DFT results

| Compound | System | Method | Remark | Minimum bond length from adsorbed-species silicon to surface nickel [angstrom] | Minimum Si-Si bond length between adsorbate and surface [angstrom] | Minimum bond length from adsorbed-species hydrogen to surface nickel [angstrom] | C–H bond distance in the adsorbate [angstrom] | C–Si bond distance in the adsorbate [angstrom] | Length of the longest Si-H bond within the adsorbed species [angstrom] |
|---|---|---|---|---|---|---|---|---|---|
| adsorbed SiH$_{2}$CH$_{3}$ on the Ni-terminated δ-phase Ni$_{2}$Si(100) slab (lattice parameters b < a < c) with a preadsorbed PF$_{3}$ coverage of 2.9 nm⁻² | 1.05 nm² cell | rev-vdW-DF2 | the layer rearranges into a higher form than its reference, and a lower one may exist | 2.26 | 2.91 | 1.63 | 1.10 | 1.88 | 1.67 |